Calculated properties

r²SCAN run on PtCa4 (P2/m, monoclinic) (remark: without LO-TO splitting) finished: highest zone-center phonon = 212 cm-1